First-principles data

An In atom (bonded to 5 O; 3.89 Å from the defect) at interstitial H (charge -1; as a hydroxyl; nearest metals Ga at 2.4 Å, Zn at 2.6 Å, In at 2.8 Å, Ga at 3.1 Å and Zn at 3.3 Å) in amorphous InGaZnO4 was studied in r2SCAN (remark: not checked against measurements; a learned potential made the glass; metals trap two of the electrons, and in HSE06 such forms are almost never as stable as charge +1; includes a lasting rearrangement of the glass; without the cell's charged background, about 0.2 eV higher per unit of positive charge; with the core hole its sign may differ), where its initial-state In 1s binding-energy shift (relative to its element's mean in the defect-free film) equals -0.14 eV and its initial-state In 1s binding-energy shift (relative to the same atom without the defect) equals -0.01 eV.
The reaction BuSH → SBu* + H* (by S-H scission, opening one of the surface's Si-Si bonds; BuSH = butanethiol) on H-terminated Si(110) (one H per top-layer Si atom) (1.25 nm² cell, gas at 10 Pa) was studied in transition-state theory on rev-vdW-DF2//r2SCAN+rVV10 (remark: this method missed its lab check on sticking probabilities), where its log10 of the rate constant of the reaction from the adsorbed state in s⁻¹ (250 °C) equals -3.4.